First-principles data

Compound	Space group	Case	Method	Remark	Result
ordered Ga0.5Al0.5Sb	P-4m2, no. 115	Fe in an interstitial position, ordered structure, atoms exchanged with the bulk elements	r2SCAN+rVV10 with HSE06 band edges	a lower state may be missing; not checked against measurements	ΔHf (EF = E_VBM + Eg/2) 2.01 eV; energetically most favorable charge state, Fermi level halfway between VBM and CBM 1 e
ordered GeSe0.25S0.75	P-1, no. 2	K substituting for Ge, chemically ordered alloy, 2i position bonded to 3 sulfur atoms at 2.44 Å on average, referenced to the pure elemental phases	r2SCAN+rVV10 with HSE06 band edges	not checked against measurements	ΔHf (EF = E_VBM + Eg/2) -2.06 eV; energetically most favorable charge state, Fermi level halfway between VBM and CBM -1 e
ordered GeSe0.75S0.25	P-1, no. 2	vanadium substituting for Ge, ordered alloy, Wyckoff site 2i with 1 S and 2 Se neighbors at an average distance of 2.53 Å, chemical potentials of the pure elements	HSE06	a hybrid suits this metal reservoir poorly; not checked against measurements	ΔHf (EF = E_VBM + Eg/2) -1.66 eV; energetically most favorable charge state, Fermi level halfway between VBM and CBM 0.00 e; formation energy E_f of the defect with charge 0 for a Fermi level at the top of the valence band -1.66 eV
tellurobismuthite (bismuth telluride)	-	P in an interstitial position, using elemental reference phases for the atomic chemical potentials	HSE06	a lower state may be missing; not checked against measurements	ΔHf (EF = E_VBM + Eg/2) 1.94 eV; energetically most favorable charge state, Fermi level halfway between VBM and CBM 3 e; formation energy E_f of the defect with charge +3 for a Fermi level at the top of the valence band 0.65 eV; formation energy E_f of the defect with charge -1 for a Fermi level at the top of the valence band 2.63 eV